formula, symmetry, system, functional, remark, result
orthorhombic AlAsGa3P2Sb, No. 39, "substitutional Hg impurity at the Al site (HgAl), 1 in 4", DFT (LDA), doubtful: it includes the strain energy of another functional's geometry, substitution energy 1.1 eV
CrI3, -, isolated sheet, WC, -, ionization energy 5.7 eV
hexagonal O2Si, No. 182, "substitutional B impurity at the Si site (BSi), 1 in 12", PBEsol+D3, doubtful: the cell's symmetry or starting geometry may have kept it from a lower structure, largest spin moment on one atom 0.227 μB
orthorhombic BCo(100), No. 62, 12.7 Å film, DFT-PBE, doubtful, density of states within about 0.2 eV of the Fermi level 0.487 states/eV per atom
NbW2CN2, C2, "(100) surface, 12.1 Å film", DFT-PBEsol, -, work function 3.7 eV
NTa, -, "(10-10)-oriented film, about 8 Å thick, with V for the outermost Ta", DFT-PBEsol, -, magnetic moment 0.3 μB per atom
tetragonal AlInSe4Zn, No. 82, -, DFT-PBE, -, bulk modulus 34 GPa
InAl3P4, Cm, -, GLLB-SC, -, electron effective mass 0.41 electron masses